Calculated properties

[LDA] SbI3Cl3F5 [P1] (remark: doubtful: it includes the strain energy of another functional's geometry): formation energy = -1.38 eV per atom
[PBE] Mg3ZnCd4S8 [Pm] (remark: doubtful: it includes the strain energy of another functional's geometry): formation energy = -0.92 eV per atom
[PBEsol] Ge1 Na2 O4 Zn1 [C222_1, orthorhombic]: formation energy = -1.75 eV per atom
[r2SCAN] ordered Zr0.5Ti0.5Si [P2_1/m, monoclinic] (remark: doubtful: it includes the strain energy of another functional's geometry): formation energy = -0.86 eV per atom
[PBE+D3(BJ)] Hf1 S5 Se1 Sn2 [Cm, monoclinic]: formation energy = -0.83 eV per atom
[PBE+D3] KF (potassium fluoride) [Fm-3m, cubic] (remark: doubtful: it includes the strain energy of another functional's geometry): formation energy = -2.82 eV per atom; vs experiment: formation enthalpy = -563 kJ/mol (298 K)
[optB86b-vdW] AgTaO3 [R-3c] (remark: doubtful: it includes the strain energy of another functional's geometry): formation energy = -2.18 eV per atom
[MACE-MPA-0 (machine-learned potential)] Mg1 O4 Si1 Zn1 [Imma, orthorhombic]: formation energy = -2.48 eV per atom
[PBE+D2] Cl1 Ge1 P1 Sn1 [Pmn2_1, orthorhombic], atomically thin sheet, 1L nanosheet (remark: doubtful: it includes the strain energy of another functional's geometry): formation energy = -0.32 eV per atom
[PET-MAD-S 1.6 (machine-learned potential)] Ba3 K1 [P6_3/mmc, hexagonal]: formation energy = 0.12 eV per atom
[vdW-DF-C09] Ba1 Mn2 P2 [I4/mmm, tetragonal] (remark: doubtful: it includes the strain energy of another functional's geometry): formation energy = -0.83 eV per atom
[rev-vdW-DF2] Al2 K1 Na1 Te4 [I422, tetragonal]: formation energy = -0.74 eV per atom